Simulation summary

| Crystal | Theory | Remark | Result |
|---|---|---|---|
| gaseous [Zr(SMe)4]2 | PBE0-D3(BJ) | - | minimum Zr-S distance from the central atom to a ligand 2.424 Å; longest Zr–S distance from central atom to ligand 2.832 Å; IAO partial charge of the central Zr atom 0.93 e; net atomic charge of the central zirconium atom by Bader partitioning 2.13 e; distance between the two central atoms 3.544 Å |
| Ir(CH2CHCH)(CO)3* fragmentation step giving Ir(CO)3* + CH2CHCH* on an IrAl(110) slab with an Al/Ir mixed termination | rev-vdW-DF2 | this method puts whole depositions too far uphill | energy change of the surface reaction, each species adsorbed on its own -0.29 eV |